Calculated properties

- gaseous bis(trimethylsilyl)tellurium (Te(SiMe3)2), Te atom (bonded to 2 Si), isolated molecule: PBEsol ΔSCF on r²SCAN+rVV10 geometries (remark: its lab check passed, but lacked some of these elements; its calibration, in a metal, may not carry over) E_B(Te 3d5/2) (E_vac = 0, calibrated to one experimental line) 578.29 eV